Calculated properties

According to r2SCAN meta-GGA, TiNiRh2 (space group P6_3/mmc, hexagonal) has an elastic shear modulus of 117 GPa and a modulus of elasticity in tension of 301 GPa. According to r2SCAN meta-GGA, CoPt2 (space group P63mc) has an average surface energy of the equilibrium crystal shape of 1.48 J m⁻², an area fraction of the dominant facet family in the Wulff shape of 46 %, a particle flatness (Wulff model) of 1.81, a crystal elongation from the Wulff construction of 1, a sphericity of the Wulff shape of 0.84 and a formation energy at a particle size of 5 nm of 0.082 eV atom⁻¹. According to GGA-PBEsol, a Ni3B4(101) slab (space group Immm, orthorhombic) (NM calculation) has a work function φ of 5.27 eV. According to r²SCAN+rVV10, the (10-1) surface of NbS3-HP (space group P21/m) has a work function φ of 5.09 eV. At the r²SCAN+rVV10 level, CuInSiS4 (space group Cmcm, orthorhombic) shows an elastic shear modulus of 36 GPa and a modulus of elasticity in tension of 94 GPa. According to HSE06 hybrid DFT, Ba3Tm4O9 (space group R32) (remark: 4f moments left out) has a magnetization M of 0.00 μB per atom. At the r2SCAN meta-GGA level, MnCoSn4 (space group I422, tetragonal) shows a volume of 19.5 Å³ per atom. According to r2SCAN meta-GGA, AuAs (space group P4_2/mmc, tetragonal) has a volume of 24.2 Å³ per atom. According to r²SCAN+rVV10, CdIn4As4Se (space group R3m) has a volume of 28.2 Å³ per atom. According to r2SCAN meta-GGA, KNb5O8 (space group C2/m) has a compression modulus of 130 GPa. At the r2SCAN meta-GGA level, MgTi2N2 (space group P4/nmm) shows a compression modulus of 147 GPa. According to r2SCAN meta-GGA, a neutral vacant manganese site in Mn7Ni8Al5 (space group I4/mmm, tetragonal) has a total magnetic moment change ΔM upon vacancy formation of 1.89 μB. At the r2SCAN meta-GGA level, the (111) surface of LaRu2SnN (space group Cmcm) shows a surface energy γ of 1.42 J m⁻². According to r²SCAN+rVV10, Ba3Pb2O3 (space group P4/nmm, tetragonal) has a volume of 23.4 Å³ per atom. At the r2SCAN meta-GGA level, Si5O2N2 (space group P2_1, monoclinic) shows a crystallographic density D_x of 2.46 g/cm³, a decomposition energy ΔE_d (compound minus competing phases) of 145 meV per atom and an atomization energy per atom of 5.65 eV atom⁻¹. At the r2SCAN meta-GGA level, La4Bi2O9 (space group P1) shows an elastic shear modulus of 24 GPa and a modulus of elasticity in tension of 63 GPa. At the r²SCANh level, Ba31CaTi7SiN32 (space group P1, triclinic) shows a magnetization M of 0.00 μB per atom. According to derived from HSE06, and from the study of self-trapping (r²SCAN, with the carrier's self-interaction removed), with any spin-orbit correction, TlGa9(OH)10F20 (space group P-1) has a theoretical separation of the self-trapped hole level from the CBM (any SOC correction included in the gap) of 1.72 eV. At the r²SCAN+rVV10 level, alpha-Hg3S2Cl2 shows a magnetization M of 0.00 μB per atom. According to r²SCAN, without spin-orbit coupling, at 300 K, ZnGa2SiAs4 (space group I-42m, tetragonal) has a conduction-band density of states effective mass of 0.29 m0 and a hole DOS mass of 0.62 m0. According to HSE06 hybrid DFT, Cs4Na2La2H3F9 (space group Pm-3m, cubic) has a theoretical minimum direct band gap of 4.25 eV and a theoretical energy gap including spin-orbit interaction of 4.20 eV. According to r²SCAN+rVV10, KGaGeSe4 (space group I-4, tetragonal) has a heat of formation of -0.75 eV atom⁻¹. According to HSE06 hybrid DFT, Cs3InO3 (space group P-1, triclinic) has a magnetization M of 0.00 μB per atom. According to r2SCAN meta-GGA, Bi2O5 (space group C2/c, monoclinic) has a crystallographic density D_x of 8.77 g/cm³, an atomization energy per atom of 3.42 eV atom⁻¹ and a density of states at the Fermi energy of 0.039 per eV per atom.